TASK run on near-interfacial V_O in an amorphous HfO₂/Al₂O₃ bilayer, both layers amorphous, within a-Al₂O₃, 3.0 Å beyond interface 1, first shell of 3 Al (remark: one site in one model; a metastable level in HSE06; not converged with the cell's size; the same calculation in HSE06 missed its lab check) finished: (+1/0) charge transition level above the a-HfO₂ VBM = 3.45 eV